Rh(CH₂CHCH₂)(CO)₂* → Rh(CH₂CHCH)(CO)₂* + H* on Rh(111) precovered with 7.9 CO/nm², surface cell area 1.01 nm² by harmonic transition-state theory on RPBE//rev-vdW-DF2 (remark: the barrier may be too high, as the path starts above the reactants' lowest state; the layer rearranges into a higher form than its reference, and a lower one may exist; may be too fast, as any rise to the separated fragments isn't counted) → log10 of the reaction probability per collision from the gas (300 °C, if the layer doesn't block it) -23.3
MFM capacitor at V = 0 (film: Pca21 Hf₀.₅Zr₀.₅O₂ (001), both electrodes: Mo (110)), film 8 cation planes thick, ordered alloying, bcc Mo at the film's in-plane lattice constant, sharp monodomain, cubic fluorite reference for P, P oriented bottom to top, one O interstitial between cation planes 4 and 5 (bottom-up count), one per 79 Å², neutral supercell, planes counted from the interface at the tail of the polarization by r2SCAN+rVV10 (remark: not checked against measurements) → density of states at the Fermi level in cation plane 1 0.097 per eV per cation, density of states at the Fermi level in cation plane 2 0.0058 per eV per cation, density of states at the Fermi level in cation plane 3 0.00033 per eV per cation, density of states at the Fermi level in cation plane 4 2.8e-05 per eV per cation, density of states at the Fermi level in cation plane 5 5.7e-05 per eV per cation, density of states at the Fermi level in cation plane 6 0.00070 per eV per cation
H-covered 4H-SiC(11-20), reaction Cl(g) + H* → HCl(g) (abstraction by a radical) at a surface Si atom, 1.07 nm² cell by r2SCAN+rVV10 (remark: this method missed its lab check on barriers; a barrierless path may exist; a lower path may exist; other bonds change too) → activation barrier (from the start of the path) 0.44 eV, transition-state energy (relative to the separated reactants) -0.58 eV, reverse barrier (from the adsorbed products) 0.54 eV, overall barrier (largest rise from any state to a later one, desorption included) 0.44 eV
CH₃CH(CH₃)OH* → CH₃CH(CH₂)OH* + H* on Ru(0001) at an hfac precoverage of 1.3 nm⁻², 1.59 nm² cell, hfac: hexafluoroacetylacetonate by RPBE//rev-vdW-DF2 (remark: the clean surface's cell may differ in width) → energy of the transition state less that on the clean surface, both relative to the gas -0.26 eV